Simulation summary

- SnSr₂O₄ [P4₂/ncm]: r2SCAN+D3(BJ) enthalpy of formation -2.71 eV atom⁻¹
- Ba2Sn2S5O [I4/mmm]: HSE06 (remark: doubtful: it includes the strain energy of another functional's geometry) enthalpy of formation -1.19 eV atom⁻¹
- Mo₃V₄ [R3̄m], (0001) surface, film 12.4 angstroms in thickness: LDA mean density of states in a window of roughly ±0.2 eV centred on EF 0.965 states/eV per atom
- CuAgF₃ [Pnma], (001) surface, film 11.0 angstroms in thickness: AM05 (remark: doubtful: it includes the strain energy of another functional's geometry) surface energy 0.39 J/m2
- ordered Ge₀.₇₅Si₀.₂₅ [Pmma], substitutional Sb impurity at the Ge site (Sb_Ge) (site 1 of 3), on 1 of 24 sublattice sites: LDA (remark: doubtful: it includes the strain energy of another functional's geometry) substitution energy E_sub 0.91 eV
- TaZr₂HfSe₈ [P2/m], neutral missing Se atom (V_Se) (site 2 of 4), 24-atom supercell, elemental reference states: r2SCAN+rVV10 (remark: doubtful: it includes the strain energy of another functional's geometry) E_form 3.86 eV
- Co₃Fe₁₃ [P4/mmm], neutral Fe-on-Co antisite (Fe_Co) (site 3 of 3), 32-atom cell, Fe-rich growth conditions: BEEF-vdW (remark: doubtful: it includes the strain energy of another functional's geometry) E_form -0.02 eV
- CrTi₅N₆ [C2/m]: PBEsol (remark: not the ground state) lattice constant a 5.123 Å, b 8.883 Å, cell length c 5.117 Å
- WSi₃C₄ [Cm], (010) surface, film 4.6 angstroms in thickness: HSE06 (remark: doubtful: this k-mesh is coarse for a metal) electron affinity χ 4.50 eV
- W₃Ta₂S₉Se [R3m], neutral missing S atom (V_S) (site 5 of 9), 45-site supercell: r2SCAN+rVV10 avg. 1NN radial relaxation around the defect (+ outward, − inward) 0.180 Å, maximum change in position of a host atom 0.492 Å
- Y₆Ge₃Se₂Te [C2/m], neutral missing Se atom (V_Se), 36-site supercell: r2SCAN mean density of states in a window of roughly ±0.4 eV centred on EF 0.230 states/eV per atom
- Pb3P2Se6 [P-3]: MS2 calculated electronic band gap 0.90 eV